HSE gives K on In's site in In3AlAs4 in P-43m (an ordered alloy) a minimum K–As interatomic distance in charge state 0 of 2.96 Å, a displacement of K from the lattice site in charge state 0 of 0.85 Å, a minimum K–As interatomic distance in charge state -1 of 2.88 Å, a displacement of K from the lattice site in charge state -1 of 0.75 Å, a minimum K–As interatomic distance in charge state -2 of 2.97 Å and a displacement of K from the lattice site in charge state -2 of 0.86 Å.